DFT results

Mn3FeCl8 [C2/m, No. 12]; r2SCAN+U+rVV10; m* of holes at 20° from the normal to (001): 5.6 m_e; effective mass of holes in the b direction: 8.0 m_e
ScNi2Al2 [P4/nmm, No. 129]; r²SCAN; dip position in the reflection spectrum: 550 nm; dip reflectivity R_dip: 48 %
Ni2Pd9Zn [P4/mmm, No. 123]; r²SCAN; main component Vzz of the EFG tensor at Ni: 1.95 ×10²¹ V/m²; EFG asymmetry (Ni): 0.00; Ni NQCC (absolute value): 7.64 MHz; highest Ni NQR frequency: 3.82 MHz; main component Vzz of the EFG tensor at Zn: 0.03 ×10²¹ V/m²
B3N3H12 [Pbcm, No. 57]; r2SCAN+rVV10 shifted to the HSE06 gap; refractive index n (λ → ∞): 1.55; electronic dielectric constant: 2.42; refractive index at 589 nm: 1.57; Δn (long-wavelength limit): 0.034; Δn at 589 nm: 0.036; Abbe value: 63